DFT results

Rb2Fe5O9 in P-3m1 / r2SCAN+U / net moment: 0.00 μB per atom
Rb3K5O4 in P-43m / DD-r2SCANH with spin-orbit coupling / computed band gap: 4.36 eV